First-principles data

PET-OMat-S (machine-learned potential) predicts that a (100) slab of LaYBC2 (space group I4mm) (5.6 Å thin film) (remark: doubtful: the cell's symmetry or starting geometry may have kept it from a lower structure) has a surface energy of 1.3 J/m2.